First-principles data

LiAgH2O2 (Pm, no. 6); LAK; computed band gap: 0.30 eV
Ge4SSe3 (Cm, no. 8); LDA; mean electron mass: 0.25 electron masses
La5YO9 (P3m1), +6.75% shear strain between [0001] and [1-100]; PBE0@PBE; computed smallest direct gap: 6.539 eV
Al2BP3 (P3m1); rev-vdW-DF2; hole mass (harmonic mean over directions): 0.345 m_e